Calculated properties

At the r²SCAN level, ZnO (zinc oxide) in P6₃mc (wurtzite structure, under a constant hydrostatic pressure of 4 GPa, in shear on (0001) along [1-100], other stresses relaxed, stress and strain counted from the hydrostatic state) shows a strain normal to the plane (at 21% shear strain) of 0.5 %, a strain normal to the plane (at 24.5% shear strain) of 0.5 %, a strain normal to the plane (at 28% shear strain) of 0.5 %, a strain normal to the plane (at 31.5% shear strain) of 0.5 % and a strain normal to the plane (at 35% shear strain) of 0.5 %.
According to r²SCAN, GaSb (gallium antimonide) in F4̄3m (under a constant hydrostatic pressure of 8 GPa, in shear on (111) along [11-2], other stresses relaxed, stress and strain counted from the hydrostatic state) has a strain normal to the plane (at 21% shear strain) of -0.1 %, a strain normal to the plane (at 24.5% shear strain) of -0.3 % and a strain normal to the plane (at 28% shear strain) of -0.7 %.
At the r²SCAN level, CuI in F-43m (in shear on (111) along [1-10], other stresses relaxed) shows a strain normal to the plane (at 1.4% shear strain) of 0.0 %, a strain normal to the plane (at 3.5% shear strain) of 0.0 %, a strain normal to the plane (at 7% shear strain) of 0.0 %, a strain normal to the plane (at 10.5% shear strain) of -0.1 %, a strain normal to the plane (at 14% shear strain) of -0.1 % and a strain normal to the plane (at 17.5% shear strain) of -0.2 %.
At the r²SCAN level, an ordered alloy with arsenic at a site fraction x = 1/8 on the phosphorus sublattice of InP (indium phosphide) in F4̄3m (neutral In8P7As cell of symmetry F-43m, in shear on (111) along [11-2], other stresses relaxed) shows a strain normal to the plane (at 42% shear strain) of -2.4 % and a strain normal to the plane (at 45.5% shear strain) of -2.8 %.
According to r²SCAN, Ru (ruthenium) in Fm3̄m (in shear on (110) along [1-10], other stresses relaxed) (remark: past the first instability in r2SCAN) has a strain normal to the plane (at 29.8% shear strain) of -0.6 % and a strain normal to the plane (at 31.5% shear strain) of -1.8 %.